First-principles data

Task: estimate the r2SCAN meta-GGA result for Mo interstitial in a-Ge2As3Se5 (defect charge +4, energetically preferred site of each cell, arithmetic mean over cells) (remark: this method missed its lab check; a learned potential made the glass; charge or spin leaves the guest in some cells; the guest binds to a flaw of the glass in some cells).
Answer: minimum interatomic distance to Mo 2.48 Å